formula & space group & system & functional & remark & result & experiment \\
\hline
TaSe₂ (tantalum diselenide) & No. 187 & sheet, layer count 1 & PET-OMat-S (machine-learned potential) & doubtful: it includes the strain energy of another functional's geometry & formation energy per atom -0.81 eV per atom & - \\
CrB-type manganese monoboride(001) & - & 17.6 Å slab & HSE06 & - & calculated energy gap 0.00 eV & bulk MnB (Pnma): band gap = 0 eV (a metal, no gap) \\